At the HSE06+BSE level, KCuCl₂ (R3̄m) shows a binding energy of the lowest direct exciton of 2.626 eV and an energy of the lowest bright exciton of 3.770 eV. According to HSE06+BSE, anatase-type ZrO₂ (I4₁/amd) has a binding energy of the lowest direct exciton of 0.510 eV, an energy of the lowest bright exciton of 5.300 eV and a refractive index at 589 nm with excitons of 2.148. When ZrO2 (phase not stated) is measured, the refractive index is 2.13. At the HSE06+BSE level, ordered Ca₀.₅Sr₀.₅I₀.₅Cl₁.₅ (R3m) shows a binding energy of the lowest direct exciton of 0.675 eV and a refractive index at 589 nm with excitons of 1.960. According to HSE06+BSE, hexagonal delafossite YCuO₂ (at a pressure of 10 GPa) has a binding energy of the lowest direct exciton of 0.760 eV and a refractive index at 589 nm with excitons of 2.401. According to HSE06+BSE, MgCl₂ (I4̄2d) has a binding energy of the lowest direct exciton of 1.337 eV, an energy of the lowest bright exciton of 5.527 eV and a refractive index at 589 nm with excitons of 1.659. Experiment gives MgCl2 (R-3m) a refractive index of 1.675 (at 589 nm). According to HSE06+BSE, YVO4 (I41/amd) has a binding energy of the lowest direct exciton of 1.333 eV, an energy of the lowest bright exciton of 3.655 eV and a refractive index at 589 nm with excitons of 2.074. As measured, YVO4 (I41/amd) has a refractive index of 1.98 (zircon type, at 589 nm, synthetic). At the HSE06+BSE level, scheelite CaWO₄ shows a binding energy of the lowest direct exciton of 1.674 eV, an energy of the lowest bright exciton of 4.352 eV and a refractive index at 589 nm with excitons of 2.003. Experimentally, CaWO4 (I41/a) has a refractive index of 1.918 (scheelite, at 589 nm). At the G0W0+BSE level, BeCN₂ (I4̄2d) (at a pressure of 12 GPa) shows a binding energy of the lowest direct exciton of 1.041 eV, an energy of the lowest bright exciton of 5.827 eV and a refractive index at 589 nm with excitons of 2.004. According to HSE06+BSE, ordered Rb₀.₅K₀.₅PF₄ (C2) has a binding energy of the lowest direct exciton of 2.199 eV, an energy of the lowest bright exciton of 4.038 eV and a refractive index at 589 nm with excitons of 1.580. According to HSE06+BSE, ordered Rb₀.₅K₀.₅AsF₄ (C2) has a binding energy of the lowest direct exciton of 2.238 eV, an energy of the lowest bright exciton of 4.165 eV and a refractive index at 589 nm with excitons of 1.607. According to HSE06+BSE, Ca₂VAsO₇ (Cm) (uniaxial [100] strain of +1%, laterally clamped) has a binding energy of the lowest direct exciton of 2.584 eV, an energy of the lowest bright exciton of 3.432 eV and a refractive index at 589 nm with excitons of 1.870. At the HSE06+BSE level, Tl2ZrF6 (P-3m1) shows a binding energy of the lowest direct exciton of 0.810 eV, an energy of the lowest bright exciton of 5.418 eV and a refractive index at 589 nm with excitons of 1.921. According to G0W0+BSE, MgCN2 (P63/mmc) (+2.25% shear strain between [1-100] and [0001]) has a binding energy of the lowest direct exciton of 1.236 eV and a refractive index at 589 nm with excitons of 1.820. According to HSE06+BSE, ordered Ga₀.₅Al₀.₅BN₂ (R3m) ((0001) biaxial strain, ε∥ = +2%, ε⊥ = 0) has a binding energy of the lowest direct exciton of 0.402 eV, an energy of the lowest bright exciton of 4.344 eV and a refractive index at 589 nm with excitons of 2.253. According to G0W0+BSE, TiAs2O6Cl2 (P-3) has a binding energy of the lowest direct exciton of 1.458 eV, an energy of the lowest bright exciton of 4.221 eV and a refractive index at 589 nm with excitons of 1.866. At the HSE06+BSE level, KNa₂TlBrCl₃ (Pm) (under biaxial strain of -1.5% in the (001) plane) shows a binding energy of the lowest direct exciton of 0.779 eV, an energy of the lowest bright exciton of 3.837 eV and a refractive index at 589 nm with excitons of 2.010. According to HSE06+BSE, SiO2 (I-42d) has a binding energy of the lowest direct exciton of 1.356 eV and a refractive index at 589 nm with excitons of 1.545. Experimentally, SiO2 (cristobalite) has a refractive index of 1.487 (at 589 nm). Experimentally, SiO2 (α-quartz, P3121) has an exciton binding energy of 0.6 eV (single crystal, approximate, absorption edge minus first exciton peak). According to HSE06+BSE, LiZnPSe₄ (I4̄) has a binding energy of the lowest direct exciton of 0.585 eV. According to G0W0+BSE, zinc-blende BeS (F-43m) has a binding energy of the lowest direct exciton of 0.388 eV, an energy of the lowest bright exciton of 6.895 eV and a refractive index at 589 nm with excitons of 2.417. At the G0W0+BSE level, NaBiHf2O6 (Imm2) (+2% uniaxial strain along [001]) shows a binding energy of the lowest direct exciton of 0.364 eV, an energy of the lowest bright exciton of 4.493 eV and a refractive index at 589 nm with excitons of 2.349. At the HSE06+BSE level, MgSnTeO₆ (P312) shows a binding energy of the lowest direct exciton of 0.470 eV, an energy of the lowest bright exciton of 3.700 eV and a refractive index at 589 nm with excitons of 1.925. According to HSE06+BSE, Y₂NbVO₈ (I4̄) has a binding energy of the lowest direct exciton of 1.023 eV, an energy of the lowest bright exciton of 3.658 eV and a refractive index at 589 nm with excitons of 2.246. At the HSE06+BSE level, CaAl₂O₄ (P2₁/m) shows a binding energy of the lowest direct exciton of 0.938 eV and a refractive index at 589 nm with excitons of 1.786. In experiments on CaAl2O4 (P21/c), the refractive index is 1.643 (at 589 nm). At the HSE06+BSE level, LiYLuF₇ (Amm2) (remark: doubtful) shows a binding energy of the lowest direct exciton of 3.549 eV, an energy of the lowest bright exciton of 5.108 eV and a refractive index at 589 nm with excitons of 1.513. At the G0W0+BSE level, K3NaC4N4 (Pm) shows a binding energy of the lowest direct exciton of 4.152 eV, an energy of the lowest bright exciton of 7.585 eV and a refractive index at 589 nm with excitons of 1.314. At the HSE06+BSE level, KRb₂ScCl₆ (R3̄) shows a binding energy of the lowest direct exciton of 2.237 eV, an energy of the lowest bright exciton of 3.941 eV and a refractive index at 589 nm with excitons of 1.764. At the G0W0+BSE level, Tl₂SeSO₅ (P1) (constrained to the Cs₂SeSO₅ lattice) shows a binding energy of the lowest direct exciton of 1.472 eV, an energy of the lowest bright exciton of 4.606 eV and a refractive index at 589 nm with excitons of 1.789. According to G0W0+BSE, RbSbF₆ (R3̄) has a binding energy of the lowest direct exciton of 4.693 eV, an energy of the lowest bright exciton of 7.185 eV and a refractive index at 589 nm with excitons of 1.290. At the HSE06+BSE level, ScAlSi₂O₇ (C2) shows a binding energy of the lowest direct exciton of 1.281 eV, an energy of the lowest bright exciton of 5.413 eV and a refractive index at 589 nm with excitons of 1.845. At the HSE06+BSE level, Sr₂LaNbO₆ (Fm3̄m) (remark: doubtful) shows a binding energy of the lowest direct exciton of 0.698 eV, an energy of the lowest bright exciton of 4.053 eV and a refractive index at 589 nm with excitons of 2.203. According to HSE06+BSE, Na2CdTiO4 (I-4) has a binding energy of the lowest direct exciton of 0.743 eV, an energy of the lowest bright exciton of 4.126 eV and a refractive index at 589 nm with excitons of 1.942. At the HSE06+BSE level, AsB₃O₆ (C2) shows a binding energy of the lowest direct exciton of 1.014 eV, an energy of the lowest bright exciton of 5.501 eV and a refractive index at 589 nm with excitons of 1.897.